Calculated properties

At the HSE06 on r²SCAN+rVV10 geometries level, layered hexagonal (held flat) AlN with Mg on 8.33% of the cation sites and Si on 8.33% of the cation sites (clamped to the wurtzite phase's (0001) plane at +1% biaxial strain, one quasi-random Al40Mg4Si4N48 cell) (remark: this method missed its lab check) shows a calculated bandgap (counting any defect levels) of 4.53 eV.

According to HSE06 on r²SCAN+rVV10 geometries, polar orthorhombic (Pca21) Hf0.5Zr0.5O2 with Y on 12.5% of the cation sites and compensating vacancies on 3.12% of the O sites (clamped to the polar phase's (111) plane at 0% biaxial strain, in its own lowest orientation, one quasi-random Hf14Zr14Y4O62 cell) (remark: not checked against measurements) has a calculated bandgap (counting any defect levels) of 5.31 eV.

According to HSE06 on r²SCAN+rVV10 geometries, HfO2:(Al,W) in the polar Pca2₁ phase, on 12.5% and 6.25% of cation sites respectively (stress-free, one quasi-random Hf26Al4W2O64 cell) (remark: not checked against measurements) has a calculated bandgap (counting any defect levels) of 3.75 eV.

At the r²SCAN+rVV10 level, layered hexagonal GaN co-doped with 16.7 cat% Mg and 16.7 cat% Si, held flat (clamped to the wurtzite phase's (0001) plane at -2% biaxial strain, one quasi-random Ga32Mg8Si8N48 cell) (remark: the same calculation in HSE06 missed its lab check) shows a calculated bandgap (counting any defect levels) of 2.07 eV.

At the HSE06 on r²SCAN+rVV10 geometries level, layered hexagonal (held flat) Al0.75Sc0.25N with compensating vacancies on 2.08% of the cation sites and compensating vacancies on 2.08% of the N sites (stress-free, one quasi-random Al35Sc12N47 cell) (remark: this method missed its lab check) shows a calculated bandgap (counting any defect levels) of 2.34 eV.

According to HSE06 on r²SCAN+rVV10 geometries, antipolar Pbca-HfO2 with 6.25% of the host cations replaced by lutetium and 1.56% of the oxygen sites left vacant to compensate (clamped to the polar phase's (111) plane at 0% biaxial strain, in its own lowest orientation, one quasi-random Hf30Lu2O63 cell) (remark: not checked against measurements) has a calculated bandgap (counting any defect levels) of 5.08 eV.

At the HSE06 on r²SCAN+rVV10 geometries level, a parallel bilayer of Bi2SeTe2 in AbCaB AbCaB stacking (sites lettered from the bottom, anions in capitals) (remark: not checked against measurements) shows a calculated bandgap of 1.09 eV.

At the rev-vdW-DF2 level, a single ZrSe2 sheet on a polar monolayer In2S3 substrate of the α-In2Se3 structure type (1×1 on 1×1 cells, the polar layer strained to fit, the polar layer's dipole away from ZrSe2, which lies on its sixfold side) (remark: not checked against measurements; rough, as the gap is nearly or fully closed) shows a calculated bandgap of 0.08 eV.

At the HSE06 on r²SCAN+rVV10 geometries level, (Ca, O)-codoped Al0.75Sc0.25N in the layered hexagonal structure (buckling fixed at zero, 2.08% cation and 2.08% anion substitution, respectively) (stress-free, one quasi-random Al35Sc12CaN47O cell) (remark: this method missed its lab check) shows a calculated bandgap (counting any defect levels) of 3.04 eV.

At the DFT-PBEsol level, rock salt Al0.75Sc0.25N with As on 2.08% of the anion sites (stress-free, one quasi-random Al36Sc12N47As cell) (remark: the same calculation in HSE06 missed its lab check) shows a calculated bandgap (counting any defect levels) of 1.43 eV.

According to HSE06 on r²SCAN+rVV10 geometries, polar orthorhombic (Pca21) HfO2 with La on 12.5% of the cation sites and compensating vacancies on 3.12% of the O sites, with the dopants filling adjacent cation planes in turn, normal to the polar phase's a axis (stress-free, Hf28La4O62 cell) (remark: not checked against measurements) has a calculated bandgap (counting any defect levels) of 5.34 eV.

According to DFT-PBEsol, layered hexagonal AlN held planar, containing substitutional oxygen on 6.25% of anion sites compensated by vacancies on 2.08% of cation sites (clamped to the wurtzite phase's (0001) plane at 0% biaxial strain, Al47N45O3 cell) (remark: the same calculation in HSE06 missed its lab check) has a calculated bandgap (counting any defect levels) of 3.56 eV.